DFT results

At the r²SCAN level, CaLa2Y [R-3m] shows a ρ × λ (worst axis) of 33.5 ×10⁻¹⁶ Ω m².

According to r2SCAN+rVV10, AuGe2Te2 [C2/c] has a ρ × λ (worst axis) of 38.1 ×10⁻¹⁶ Ω m².